DFT results

AgHS (space group Aem2) by rev-vdW-DF2 (remark: doubtful) -> harmonic mean of the directional hole effective masses 0.494 m_0
Ti2Ru(010) surface (space group Cmcm), 19.8 Å slab by vdW-DF-cx -> E_vac − EF 4.55 eV
TiCoCuAl (space group F-43m), Ni incorporated on the Cu sublattice, 1 out of 8 by HSE03 -> electronic density of states near the Fermi level (within about 0.4 eV) 0.584 states/eV per atom
RbCrSe2 (space group P-3m1), Cl incorporated on the Se sublattice, 1 out of 18 by PBEsol+DMFT -> largest long-lived d-shell local moment in the paramagnetic state 3.627 Bohr magnetons, largest unscreened (instantaneous) d-shell local moment 3.781 Bohr magnetons
Mg2InBi (space group Pmmn) by DFT-LDA (remark: doubtful: it includes the strain energy of another functional's geometry) -> E_form -0.10 eV atom⁻¹
Ca2CdAsBi(100) surface (space group Cmc21), 8.9 Å slab by r²SCAN -> electron affinity (EA) 3.29 eV
ZrTi2Sn2Se10 (space group C2/m), two-dimensional crystal, layer count 1 by r²SCAN+D3(BJ) -> cleavage energy Ecl 0.34 J/m²
Ta3Ni4(100) surface (space group I4/mmm), 7.8 Å slab by r²SCAN -> electronic density of states near the Fermi level (within about 0.2 eV) 0.855 states/eV per atom
CdSiAsP (space group I212121) by HISS -> CBM effective mass 0.31 m_0
Zr2TiV3N8 (space group Cm) by GGA-PBEsol -> volume 9.7 Å³ per atom
LaAu2Ge2 (space group I4/mmm), neutral Au-site vacancy, 25-site supercell, all Δμ = 0 relative to the elemental phases by PET-OMat-S (machine-learned potential) -> formation enthalpy 0.60 eV
Ga7P3As2Sb2 (space group Cm), Ge substituting for P (site 1 of 3), 1 in 9 by r²SCAN -> a-axis length 6.975 angstrom, b 4.026 angstrom, cell parameter along the c axis 23.43 angstrom, average distance from the dopant site to its 4 nearest neighbors 2.434 angstrom, volume change per atom 0.247 %
Mg3TiNi4(110) surface (space group P4/mmm), 4.2 Å slab by HISS (remark: doubtful: it includes the strain energy of another functional's geometry) -> surface formation energy 1.39 J/m²
Hf2Ru6C(111) surface (space group Fm-3m), 9.1 Å slab by GGA-PBEsol -> electronic density of states near the Fermi level (within about 0.2 eV) 1.181 states/eV per atom
Hf3Pd3BiSb2 (space group P-62m) by HSE -> electronic density of states near the Fermi level (within about 0.4 eV) 0.498 states/eV per atom
AuGeP2(110) surface (space group I-42d), 3.9 Å slab by optB88-vdW -> E_vac − EF 5.34 eV
AuBi2Sb(10-10) surface (space group R-3m), 11.2 Å slab by r²SCAN+SOC (remark: doubtful: it includes the strain energy of another functional's geometry) -> surface formation energy 0.43 J/m²
Pd3Se (space group Cmcm) by PET-MAD-S 1.6 (machine-learned potential) -> E_form -0.20 eV atom⁻¹
CoNi2Sn4(110) surface (space group C2/m), 7.6 Å slab by DFT-LDA -> electronic density of states near the Fermi level (within about 0.2 eV) 0.788 states/eV per atom
BaRhPd2Ga4 (space group R-3m), (11-20) surface, 8.5 Å film by vdW-DF-cx (remark: doubtful: it includes the strain energy of another functional's geometry) -> surface formation energy 1.12 J/m²
MgGaAlSe3Te (space group P1) by GGA-PBEsol -> CBM effective mass 0.20 m_0
KNaPdS2(010) surface (space group Cmc21), 11.0 Å slab by HSE -> surface formation energy 0.50 J/m²
MgYAuCu (space group F-43m) by r²SCAN -> electronic density of states near the Fermi level (within about 0.2 eV) 0.594 states/eV per atom, Fermi velocity averaged over the Fermi surface 6.124 10⁵ m/s
Au3Ag2In2 (space group C2/m), (100) surface, 9.2 Å film by SOGGA (remark: doubtful: it includes the strain energy of another functional's geometry) -> surface formation energy 1.13 J/m²
α-ZrI2 (space group P21/m), two-dimensional crystal, 4 monolayers by DFT-LDA (remark: doubtful: the gap is so narrow that the bands may be inverted) -> harmonic mean of the directional hole effective masses 0.725 m_0
NbMoPd4 (space group Pmmm), (110) surface, 9.0 Å film by r²SCAN -> E_vac − EF 4.81 eV
Zr2PdNi3In2 (space group P-4m2), Ti incorporated on the Zr sublattice, 1 out of 8 by PET-MAD-S 1.6 (machine-learned potential) -> substitutional energy 0.40 eV
MgLa2Zn4Si3 (space group C222), Li incorporated on the Zn sublattice (site 1 of 3), 1 out of 12 by r²SCAN+SOC -> substitutional energy -0.62 eV
HfTiSe4 (space group P2/m) by r²SCAN+D3(BJ) -> volume 23.5 Å³ per atom
Fe2PtPd (space group P4/mmm) by HSE -> calculated energy gap 0.00 eV
TiCo2Al3 (space group P4/mmm), neutral Co-site vacancy, supercell of 24 atoms by GGA-PBEsol -> electronic density of states near the Fermi level (within about 0.4 eV) 0.643 states/eV per atom
Ba4Ga (space group I4/m), neutral H at an interstitial site, in the gallium-rich limit, using a cell of 25 atoms by BLYP (remark: doubtful: it includes the strain energy of another functional's geometry) -> formation enthalpy -0.94 eV